First-principles data

Ga3AlPAs3 in Amm2 by r2SCAN meta-GGA -> computed band gap 1.39 eV